DFT results

Task: estimate the r2SCAN+rVV10 result for polar orthorhombic (Pca21) ZrO₂ with Pr on 12.5% of the cation sites and compensating vacancies on 3.12% of the O sites (zero external stress, random alloy modelled by one Zr₂₈Pr₄O₆₂ SQS) (remark: the polar phase is strongly distorted).
Answer: effective coordination number of Pr 7.3, mean bond length of praseodymium atoms 2.401 Å, effective coordination number of Zr 6.5, mean bond length of zirconium atoms 2.145 Å, effective coordination number of O 3.3 and mean bond length of oxygen atoms 2.161 Å